Compound	Symmetry	Case	Method	Result
In4N3P	P3m1	-	HSEsol	mean density of states in a window of roughly ±0.4 eV centred on E_F 0.062 states/eV per atom
chalcopyrite-type ZnSiP2	-	W_Si center, 1 out of 8	LAK	cell spin magnetic moment 2 Bohr magnetons; maximum local spin moment 1.544 Bohr magnetons